* slab model of the orthorhombic Pca21 ZrO2 (101) surface (free-standing, 7 cation layers), polar axis along c, clean surfaces: one-shot HSE06 on r²SCAN+rVV10 orbitals and geometries (remark: not checked against measurements; includes the effect of the field from its faces' net charge; it may have no barrier to the lower form; only metastable) surface excess energy per unit area relative to the parent crystal, averaged over both sides 1.770 J/m2, relative energy with the bulk monoclinic (P21/c) phase set to zero 647.5 meV per cation
* AlH(CH3)2 + NH2 → AlH(CH2)(CH3) + NH3 (abstraction, gas phase): PBE0-D3(BJ)//ωB97X-D3(BJ) ΔHr(T = 298 K) -35.8 kJ mol⁻¹
* clean ruthenium (0001) surface, ordered monolayer of the alkyne C20H38 (R-C≡CH → RCC* + ½ H2, R = octadecyl), 3.97 molecules per square nanometre, with 1 in the computational cell: rev-vdW-DF2 (remark: this kind of calculation missed its lab check; such changes were mostly too negative) work function change upon coating -1.28 eV
* bare monoclinic HfO2(-111), ordered monolayer of the alcohol C4H10O (R-OH → RO* + H*, R = butyl, H* on a surface anion), 4.58 molecules per nm², 2 per cell: BEEF-vdW on rev-vdW-DF2 geometries (remark: this kind of calculation missed its lab check; such changes were mostly too negative; protons moved, so the layer isn't quite the equation's product) work function shift relative to the uncoated surface, from the vacuum potential step in the absence of band bending -1.47 eV